HSEsol predicts that AcCuMgS3 in Cmcm has a calculated smallest direct band-gap energy Eg,dir of 2.48 eV, a density of 5.80 g/cm^3 and an E_hull (compound itself excluded from the hull) of 4 meV/atom.
r2SCAN gives Mg₂VO₃ in Cm a calculated smallest direct band-gap energy Eg,dir of 1.64 eV.